Computed values

## bond-breaking step CH3CH(CH3)OH* → CH3C(CH3)OH* + hydrogen adatom on molybdenum (110) with a preadsorbed CH2CHCHCH2 density of 1.8 nm⁻², in-plane cell area 1.12 nm²
rev-vdW-DF2 results
remark: this method missed its lab check on clean surfaces' barriers; the layer has a lower arrangement that the search missed; any barrier to entering the layer is left out
transition-state energy relative to the gas-phase reactant: 0.14 eV

## surface reaction N2H4(ads) → NH2NH(ads) + H(ads) on Cp-covered Ir(111) (1.9 Cp nm⁻²), in-plane cell area 1.61 nm²
RPBE//rev-vdW-DF2 results
remark: the layer has a lower arrangement that the search missed; any barrier to entering the layer is left out
transition-state energy relative to the gas-phase reactant: 0.54 eV

## elementary step Ru(CO)5* → Ru(CO)4* + CO* on Ru(0001) at an O precoverage of 10.1 nm⁻², in-plane cell area 1.59 nm²
r2SCAN+rVV10//rev-vdW-DF2 results
remark: the same calculation in rev-vdW-DF2 missed its lab check on clean surfaces' barriers; the top lies below the separated reactants or products
transition-state energy relative to the gas-phase reactant: -2.80 eV
change in transition-state energy from the clean surface, with both energies relative to the gas: 2.43 eV

## reaction N2H4* → 2 NH2* on Rh(111) precovered with 1.3 hfac per nm², 1.57 nm² cell, hfac: hexafluoroacetylacetonate
r2SCAN+rVV10//rev-vdW-DF2 results
remark: the same calculation in rev-vdW-DF2 missed its lab check on clean surfaces' barriers; any barrier to entering the layer is left out; the slab's lower magnetic state isn't used
transition-state energy relative to the gas-phase reactant: -1.66 eV